Computed values

Q: What does r²SCAN give for Cr2Mo3O12 [R-3]?
A: The volume is 16.7 Å³/atom.